With SevenNet-l3i5 (machine-learned potential), we obtain for a neutral O vacancy (site 2 of 3) in BaSrNb2O6 (space group P4/mmm) (30-atom cell, from the pure elements) a formation energy of 5.73 eV.
With GGA-PBE, we obtain for the (001) surface of caesium triiodide (CsI<sub>3</sub>) (space group Pnma) (thickness t = 5.2 Å) an ionization potential of 6.08 eV.
Calculations on Ba<sub>2</sub>HfPbO<sub>6</sub> (space group P4/mmm) with r²SCAN yield a calculated band gap of 0.83 eV.
With PET-OMat-S (machine-learned potential), we obtain for a neutral niobium vacancy defect in ilmenite-type lithium metaniobate (40-atom cell, chemical potentials of the pure elements) a formation energy of 15.18 eV.